First-principles data

BWO (Bi2WO6) (C2/m) by r2SCAN => first-order pressure coefficient of the electronic gap -23.8 meV/GPa, calculated ∂E_g/∂(ln V) 2.59 eV, calculated V(∂E_g^dir/∂V) 3.10 eV, modulus of hydrostatic compression 109 GPa
Ni8RhSe8 (Fm-3m) by r2SCAN => cell volume per atom 17.0 A^3/atom